DFT results

compound  symmetry  method  result  experiment
K2TlCl3  Cmmm  r2SCAN  r2SCAN-calculated ε_inf 3.25  -
AgGaGeSe4  I-4  HSE06  computed energy gap 2.29 eV  AgGaGeSe4 (tetragonal): band gap 2.27 eV
KAu5  P6/mmm  r2SCAN  net magnetization 0.00 μB/atom  -
Li2CrO3  C2/m  r2SCAN+U  volume 8.5 Å³ per atom  -
TlCuThSe3  Cmcm  HSE06  computed Eg (direct) 2.62 eV; density 7.26 g/cm^3; ΔE vs. competing phases -48 meV per atom  -
BaCd(CO3)2  R-3  r2SCAN  net magnetization 0.00 μB/atom  -
ordered Hg0.5Cd0.5Se  C2/c  r2SCAN+rVV10  gravimetric O2 uptake in the first step 10.2 %  -
Y2Co3Ge5  Ibam  r2SCAN  formation energy per atom -0.53 eV/atom  -